Calculated properties

Cs2PdTeO6 in P-3m1, (11-20) surface, 6.4 Å film / r²SCAN / ionization potential (IP) 6.0 eV
Ta₃Mo in Fm-3m / r²SCAN / lattice parameter a 6.526 Å / mass per unit volume 15.27 g/cc / mean distance to the closest neighbouring atom 2.826 Å / closest atom–atom distance 2.826 Å
Nb₂RuTe₄(1 1 0) surface in C2/m, 10.6 Å thick film / r²SCAN / surface energy per unit area 0.7 J/m2
CaZn₂ in P6₃/mmc / HSE12 / density of electronic states g(E) within roughly 0.4 eV on either side of the Fermi level 0.342 states/eV per atom
CdSnZnO₃(0 1 0) surface in P2₁/m, 8.8 Å thick film / HISS / ionization potential (IP) 5.9 eV
CuC₃NH₄I in P-1, freestanding sheet, 2 ML / HSE06+D3 / height difference Δz between the highest and lowest atoms 11.99 Å / average interlayer spacing 6.814 Å
ordered Mg₀.₅Cd₀.₅S₀.₇₅Se₀.₂₅ in P3m1 / HSE06 / theoretical largest spacing between adjacent energy levels near the Fermi level 2.376 eV / theoretical highest occupied to lowest unoccupied eigenvalue gap 2.376 eV
YAgZrS4 in Imma, neutral H interstitial, 28-atom cell / r²SCAN / largest displacement magnitude among host-lattice atoms 0.918 Å
ordered RuGe₀.₂₅Si₀.₇₅(1 1 0) surface in P4/mmm, 6.2 Å thick film / GGA-PBEsol / theoretical electronic band gap 0.0 eV
LaZrNi2Ge2 in P-3m1, (11-20) surface, 6.3 Å film / r2SCAN+rVV10 / theoretical electronic band gap 0.0 eV
double perovskite LiLa₂RuO₆, neutral lanthanum vacancy, 40-atom simulation cell / GGA-PBEsol (remark: not the ground state) / total magnetization of the cell 9 μ_B / largest local spin magnetic moment μ_spin 1.183 μ_B
ordered Zr₁.₅Ti₁.₅CN₂ in Pmm2 / HSE06 / density of electronic states g(E) within roughly 0.4 eV on either side of the Fermi level 0.255 states/eV per atom
L12 CoPt₃, hafnium on the platinum site, 1 out of 24 / HSE06 / density of electronic states g(E) within roughly 0.4 eV on either side of the Fermi level 0.487 states/eV per atom / spin polarisation in the vicinity of the Fermi level -6.35 % / largest local spin magnetic moment μ_spin 2.513 μ_B
Ni₅Si(0 1 0) surface in Cmmm, 10.2 Å thick film / HSE06 / density of electronic states g(E) within roughly 0.2 eV on either side of the Fermi level 0.335 states/eV per atom / largest local spin magnetic moment μ_spin 0.762 μ_B
TiAg₂Cu₃Al₄ in Cm / r²SCAN / closest atom–atom distance 2.384 Å
Sc₄IrCu₂Al in R-3m, tantalum on the scandium site (next to 3 Al, 4 Cu, 1 Ir and 6 Sc), 1 out of 16 / HSE06 / density of electronic states g(E) within roughly 0.4 eV on either side of the Fermi level 0.476 states/eV per atom
Sr2CdO3 in P-3m1, (10-10) surface, 12.3 Å film / r²SCAN / surface energy per unit area 1.4 J/m2
Al4N3P in P3m1, (11-20) surface, 8.2 Å film / optB88-vdW (remark: doubtful: it includes the strain energy of another functional's geometry) / surface energy per unit area 1.1 J/m2
Pd₂Se₃(0001) surface in R-3c, 8.2 Å thick film / r²SCAN / mean distance to the closest neighbouring atom 2.533 Å / z_max − z_min of the slab's atomic positions 5.564 Å / closest atom–atom distance 2.508 Å
GeNO₂ in Pm / rVV10 / lattice parameter a 4.976 Å / b lattice parameter 3.018 Å / unit-cell edge length c 8.055 Å
2H-TaS₂ in P6₃/mmc, rhodium on the tantalum site, 1 out of 8 / r2SCAN+D3(BJ) (remark: doubtful: the cells may differ in a second way, such as a distortion that only some of them made, so their differences needn't come from the stated change) / density of electronic states g(E) within roughly 0.4 eV on either side of the Fermi level 0.366 states/eV per atom
Zr₃NiCu₂Al₃ in P31m, zinc on the copper site, 1 out of 6 / LDA (remark: doubtful: it includes the strain energy of another functional's geometry) / substitutional energy -0.2 eV
AgSn₄(1 0 1) surface in P4/nbm, 4.4 Å thick film / GGA-PBEsol / surface energy per unit area 0.5 J/m2
Ga6AlSb7 in Imm2, Zn substituting for Ga (site 2 of 3), 1 in 12 / GGA-PBEsol / substitutional energy 0.4 eV
Mo2V2STe7 in P3m1, In substituting for V (6-fold site), 1 in 6 / PBEsol+DMFT / maximum PM-phase persistent d-shell moment 1.474 μ_B / largest instantaneous d-shell magnetic moment 2.327 μ_B
YCoSb₂(1 0 1) surface in P4/nmm, 7.8 Å thick film / HSEsol / net magnetic moment μ 0.4 μ_B/atom
Ca₂PdPtIn in C2 / BEEF-vdW / cell volume per atom 24 Å³ per atom
Cu₃VS₄ in I-42m, titanium on the vanadium site, 1 out of 4 / r²SCAN / substitutional energy -1.0 eV
ScZrRuGa in P4mm, Ti substituting for Sc, 1 in 8 / r²SCAN / density of electronic states g(E) within roughly 0.4 eV on either side of the Fermi level 0.406 states/eV per atom
RuZn2Si, (10-10) film, about 10 Å thick (on the ordered crystal's own axes), with Co for the outermost Ru / r²SCAN / E_vac − E_F 4.3 eV
Mg3La in P63/mmc / HSE06 (remark: doubtful: it includes the strain energy of another functional's geometry) / formation energy per atom -0.1 eV per atom; vs observed: Mg3La (Fm-3m): formation enthalpy = -12.9 kcal/mol (298 K)
In₆AlSb₇ in Cm, tin on the indium site (site 4 of 6), 1 out of 18 / HSE06 (remark: doubtful: it includes the strain energy of another functional's geometry) / substitutional energy 1.1 eV